Computed values

With DFT (LDA), we obtain for bilayer GaSe with parallel layers in the AbbA AbbA stacking (under a vertical pressure of 4 GPa, sites lettered from the bottom, anions in capitals) (remark: not checked against measurements) a relative energy (enthalpy) with respect to AbbA BccB stacking of 260.52 meV per unit cell and a vertical separation between the closest atomic planes of neighboring layers of 3.349 angstrom.